Calculations on a supported Ti_3 cluster on bare RuAl(110) (lowest flat-lying form) with DFT (PBEsol) yield a shortest Ti-Ti distance within the cluster of 3.25 Å, a shortest distance to a surface Ru atom of 2.14 Å, a net Bader charge on the cluster of 2.27 e, a net Hirshfeld spin moment on the cluster of 0.0 μB and an adhesion energy against the free cluster frozen in this shape (positive if bound) of 16.28 eV.